According to PBE, MgPbSSe (R3m) (-2.4% biaxial strain in the (11-20) plane, other dimensions held) has a hole mass (harmonic mean over directions) of 0.279 m_e, an energy relative to the unstrained cell of 12.45 meV/atom and a mean in-plane stress, positive in tension of -3.643 GPa.